Calculated properties

crystal; space group; system; theory; remark; result
cubic GaAs; -; substitutional B on the Ga site adjacent to a Ga vacancy, in the lowest-lying minimum on its diffusion path; r2SCAN; this method missed its lab check; "lowest eigenvalue of the elastic dipole tensor in charge state -3, with the Fermi level at the VBM (positive for lattice expansion) -16.0 eV; middle eigenvalue of the elastic dipole tensor, charge state -3, E_F at the valence band maximum (positive for lattice expansion) -15.4 eV; P_1 in the -3 charge state for E_F = E_v (elastic dipole principal values ordered P_1 ≥ P_2 ≥ P_3, positive for dilatation of the crystal) -13.2 eV"
gas-phase dissociative electron attachment e⁻ + GeMe(OMe)2 → Ge(OMe)2⁻ + CH3; -; -; B2GP-PLYP-D3(BJ)//ωB97X-D3(BJ); not checked against measurements; thermochemical threshold at 0 K 0.75 eV
c-C(CHC)CCHCHCH/Ru(0001); -; -; rev-vdW-DF2; -; "nearest surface Ru distance from adsorbate C 2.00 Å; max. C-C bond length (adsorbate) 1.49 Å"
adsorbed SiH3SiH on Si-terminated Mo3Si(110); -; -; optB88-vdW//rev-vdW-DF2; "the same calculation in rev-vdW-DF2 missed its lab check; an adsorbate has partly split"; formation energy relative to SiH4(g) and H2(g) -1.50 eV
bond cleavage in P2* to give 2 P* at the PtSi(011) surface terminated by Si atoms (Miller indices for b < a < c); -; -; optB88-vdW//rev-vdW-DF2; the same calculation in rev-vdW-DF2 missed its lab check; activation barrier relative to the adsorbed reactant 0.74 eV
gas-phase reaction BCl2(NEt2) → BHCl2 + EtN=CHMe; -; -; ωB97M(2)//PBE0-D3(BJ); not checked against measurements; single-step barrier height in enthalpy at 298 K 248.4 kJ mol⁻¹
O vacancy with added 2 H near the interface of Si4O5N2 on Si(001); -; 0.3 Å into the a-Si4O5N2 from interface 1; HISS; "one site in one model; one charge is only metastable; the passivant doesn't stay bonded at the defect; the same calculation in HSE06 missed its lab check"; "thermodynamic transition level ε(+2/0) relative to the Si valence band maximum -0.60 eV; thermodynamic transition level ε(+1/0) relative to the Si valence band maximum -1.47 eV"
gaseous AlH(OiPr); -; name: hydrido(isopropoxo)aluminium; B2GP-PLYP-D3(BJ)//ωB97X-D3(BJ); not checked against measurements; "ionisation energy (vertical) 7.58 eV; AIE 6.62 eV; vertical first electron affinity 0.70 eV; adiabatic electron affinity 1.06 eV; anion VDE 1.42 eV"
bixbyite In2O3; -; F interstitial defect adjacent to a H interstitial defect, C1-symmetric defect with net charge 0; HSE06 at r2SCAN's lattice; -; "length of the defect's H-O bond 0.975 Å; H···A distance (A = nearest acceptor faced by the defect H, here O) 1.913 Å; mean F–In distance (defect F to 2 In neighbours) 2.144 Å"
the reaction CCH2CH2CCCH2CHC* → CCH2CH2C* + CCH2CHC* on Ir(211); -; -; r2SCAN+rVV10//rev-vdW-DF2; not checked against measurements; energy change of the surface reaction, each species adsorbed on its own -0.43 eV
indium gallium oxide (amorphous, 3 In per 1 Ga); -; "In atom (bonded to 6 O; to 5 O without the defect; 3.69 Å from the defect) at interstitial H (charge +1; as a hydroxyl; nearest metals In at 2.6 Å, In at 2.6 Å, Ga at 2.8 Å, In at 2.8 Å and In at 3.2 Å)"; r2SCAN; "not checked against measurements; a learned potential made the glass; includes a lasting rearrangement of the glass; without the cell's charged background, about 0.2 eV higher per unit of positive charge; with the core hole its sign may differ"; "initial-state indium 1s core-electron binding energy minus its mean value in the film without defects 0.07 eV; defect-induced initial-state shift in the In 1s binding energy of the same atom 0.02 eV"
O2 adsorbed on the ScSi (010) face terminated by scandium and silicon (c axis shortest, b axis longest); -; -; optB88-vdW//rev-vdW-DF2; "the same calculation in rev-vdW-DF2 missed its lab check on binding energies; the program warned about an electronic state"; "adsorption Gibbs free energy ΔG_ads(T, p) at T = 200 °C and p = 10 Pa, harmonic approximation -2.99 eV; adsorption Gibbs free energy ΔG_ads(T, p) at T = 300 °C and p = 10 Pa, harmonic approximation -2.75 eV; adsorption Gibbs free energy ΔG_ads(T, p) at T = 400 °C and p = 10 Pa, harmonic approximation -2.51 eV"
amorphous In-Ga-Zn oxide (In:Ga:Zn = 2:1:1); -; "Ga atom (bonded to 5 O; 3.81 Å from the defect) at an O vacancy holding one H (charge -1; as H on metal; the missing O was bonded to 1 In, 1 Ga and 1 Zn; nearest metals In at 2.2 Å, In at 2.6 Å, Ga at 3.3 Å, Zn at 3.6 Å and Ga at 3.8 Å)"; r2SCAN; "such values missed their lab check; a learned potential made the glass; it may ionize in a larger cell; metals trap two of the electrons, and in HSE06 such forms are almost never as stable as charge +1; includes a lasting rearrangement of the glass"; "C_Q(⁷¹Ga) 12.4 MHz; quadrupole asymmetry parameter η 0.47"
the gas-phase oxidative addition W(CO)5 + CH3OH → WH(CH3O)(CO)5; -; -; transition-state theory with Eckart tunneling on ωB97M-V//ωB97X-D3(BJ); "this method missed its lab check on rates; may be far slower at low pressure"; "log₁₀ reaction probability per collision (100 °C, high-pressure limit) -13.9; log₁₀ reaction probability per collision (200 °C, high-pressure limit) -12.0; log₁₀ reaction probability per collision (300 °C, high-pressure limit) -10.7; log₁₀ reaction probability per collision (400 °C, high-pressure limit) -9.8"
the gas-phase reaction POCl3 + NH3 → POCl2(NH2) + HCl; -; -; CCSD(T)//PBE0-D3(BJ); "not checked against measurements; the barrier from the reactants' complex may be much higher"; single-step enthalpy of the transition state relative to separated reactants at 298 K 106.8 kJ mol⁻¹
substitutional B at the Al site 4.2 Å below the Al/Ru-terminated RuAl(110) surface; -; -; rev-vdW-DF2; -; "Δz of B from the topmost clean-surface atoms (positive outward) -4.18 Å; shift of B from its lattice site 0.03 Å; nearest B–Ru separation 2.36 Å; net charge on boron (Bader partitioning) -0.13 e; largest shift in a host atom's position 0.19 Å"
bare platinum(111); -; reaction RuCp2 → Ru(C5H5)* + C5H5* (RuCp2 = bis(cyclopentadienyl)ruthenium), 1.07 nm² supercell, gas pressure 10 Pa; transition-state theory on optB88-vdW//r2SCAN+rVV10; "r2SCAN+rVV10 missed its lab check on sticking probabilities; a higher saddle may lie on the way; crowded by its periodic images; its electronic state is in doubt; the adsorbed molecule has a nearly broken bond"; "Arrhenius activation energy E_a with the adsorbed state as initial state, T = 250 °C 0.16 eV; log10 k_fwd (k_fwd in s⁻¹, adsorbed reactant) at 250 °C 12.1"
the gas-phase protolysis Ir(MeCp)(chd) + HCOOH → Ir(HCOO)(chd) + MeCpH; -; MeCpH: 1-methylcyclopentadiene, chd: 1,3-cyclohexadiene; r2SCAN-D4//ωB97X-D3(BJ); "the same calculation in ωB97M-V missed its lab check on activation energies; the saddle lies below the separated products"; enthalpy barrier at 298 K with respect to the free reactants on the singlet potential energy surface 96.7 kJ mol⁻¹
amorphous indium gallium zinc oxide with an atomic ratio of In:Ga:Zn = 3:1:1; -; "O atom (of a hydroxyl; neighbours Zn at 1.99 Å (which has 4 O), In at 2.13 Å (5 O), Zn at 2.41 Å (5 O); H at 1.000 Å; 1.0 Å from the defect) at interstitial H (charge +1; as a hydroxyl; nearest metals Zn at 2.4 Å, Zn at 2.4 Å, In at 2.6 Å, Zn at 2.8 Å and Zn at 2.9 Å), spectrum broadened by 1 eV, photon energies calibrated using the experimental ZnO peak"; LAK with a full core hole on r2SCAN geometries; "such values missed their lab check; a learned potential made the glass"; "oxygen K-edge XAS onset (0.25 Mb cross-section threshold) 532.97 eV; O K-edge XAS intensity-weighted average energy (IWAE, 528–548 eV) 539.56 eV; E_peak (O K-edge XAS, peak 1 of 3) 535.8 eV; O K-edge absorption peak energy (2nd of 3 peaks) 538.6 eV; oxygen K-edge NEXAFS peak position (3rd peak out of 3) 540.3 eV"
tetragonal (P4mm) PbTiO3(001) sandwiched between short-circuited Ir(001) electrodes; -; 17 cation planes thick, ending in PbO, fcc Ir strained to fit the film, abrupt single-domain model; LDA on r2SCAN+rVV10 geometries; the same calculation in HSE06 missed its lab check; "conduction-band offset from the electrode Fermi level (P away from the interface) 0.60 eV; electron SBH at the interface on the head side of the polarization vector 0.74 eV; φ_Bp at the interface where P points from the electrode into the film 1.05 eV; hole Schottky barrier height with polarization pointing toward the interface 0.91 eV"
Si-I; -; Ni interstitial defect, each chemical potential set to the energy per atom of the pure element; HSE06; "a lower state may be missing; a hybrid suits this metal reservoir poorly; not checked against measurements"; "ΔH_f (E_F = E_VBM + E_g/2) 0.63 eV; defect charge state q (E_F at midgap) 0.00 e; formation energy in the 0 charge state with the Fermi level at the valence band maximum 0.63 eV"
ZrHfO4; Pc; O vacancy, polar orthorhombic phase, Hf and Zr in alternate (001) planes, charge -1, spin 1/2, on the O site with 2 Hf and 2 Zr at a mean 2.19 Å, about C1 symmetry, nucleus: O with 2 Hf at 2.11 to 2.23 Å and 2 Zr at 2.15 to 2.25 Å, 2.15 Å from the atom with the most spin; HSE06; -; "Fermi contact hyperfine coupling a_iso of ¹⁷O -3.72 MHz; ¹⁷O anisotropic HFCC A_aniso (A∥ = A_iso + 2A_aniso) -2.35 MHz; eQV_zz/h at the ¹⁷O nucleus -1.45 MHz; η 0.48; spin-up minus spin-down electron count in the atom's Voronoi cell 0.035 electrons; p-orbital spin population in the atom's PAW sphere 0.004 electrons"
wz-AlN with a cation-site B concentration of 12.5%; -; zero pressure, single Al42B6N48 SQS realization, uniform (no nucleation or domain walls) switching through the layered hexagonal structure; r2SCAN; -; ferroelectric polarization P_s along c, half of the total reversal 2P_s 141.2 μC cm⁻²
single gas-phase pair of neutral S and W atoms; -; lowest-lying state found, unrestricted orbitals; scalar-relativistic Hartree-Fock; unlike r2SCAN's; "net number of unpaired electrons at 1.3 Å 2; net number of unpaired electrons at 1.4 Å 2; net number of unpaired electrons at 1.5 Å 2; net number of unpaired electrons at 1.6 Å 2; net number of unpaired electrons at 1.8 Å 4"